First-principles data

- Pb6Sc7Hf8N12 [C2/m], (001) surface: r2SCAN work function 4.60 eV
- Pt2NiAl [#123], (111) face: r2SCAN+rVV10 work function 5.05 eV
- Cu6Ge [#166], (01-12) face: r2SCAN work function 4.44 eV
- Hf5Si3 [#193], (11-22) face: r2SCAN work function 3.83 eV
- Ir2SnAs4Te [#58], (010) face: r2SCAN work function 4.85 eV
- Nb3Al2C [#213], (210) face: r2SCAN work function 4.03 eV
- LuPa3N4 [#129], (001) face: PBEsol work function 1.94 eV
- MgZrRh2 [#194], (21-30) face: r2SCAN work function 3.75 eV
- Hf5As4 [#193], (10-11) face: r2SCAN work function 3.80 eV
- ErRh3Ge2 [#74], (011) face: r2SCAN work function 3.43 eV
- TiFeSi2 [#55], (110) face: r2SCAN work function 4.12 eV
- SrSc4InON2 [Cmcm], (010) surface: r2SCAN work function 1.89 eV
- W3Al [Pm-3n], (221) surface: r2SCAN work function 4.28 eV
- Mg5InBi4 [#164], (01-14) face: r2SCAN+rVV10 work function 4.14 eV
- ReAu5Bi3Sb9 [P-3], (20-21) surface: r2SCAN work function 4.38 eV
- ThZrSb [#129], (112) face: r2SCAN work function 3.25 eV
- Co2OsGe2As4 [#14], (30-2) face, spin-paired calculation: r2SCAN work function 4.83 eV
- ScInTe2 [#166], (10-14) face: r2SCAN+rVV10 work function 3.57 eV
- Nd5NSe4 [#12], (11-1) face: PBEsol work function 2.83 eV
- TiZnGa2 [#131], (111) face: r2SCAN work function 4.26 eV
- ScTa3C3 [I4132], (100) surface: PBEsol work function 3.91 eV
- Ca3LaFe8As8 [#123], (001) face: r2SCAN work function 1.75 eV
- EuPt2Si2 [#139], (102) face: r2SCAN work function 3.54 eV
- LuSc2N [#194], (10-10) face: r2SCAN work function 3.07 eV